Simulation summary

## Nb(CH₃)₃Cl₂ on the CH₃-modified NbSi₂(101̄2) slab (silicon termination, initial CH₃ surface density 6.5 per nm²), A = 1.53 nm²
rev-vdW-DF2 results
remark: the surface itself rearranges; may include a further rebuilding of the surface
longest Nb–C bond in the adsorbed species: 2.16 Å
longest Nb–Cl bond in the adsorbed species: 2.36 Å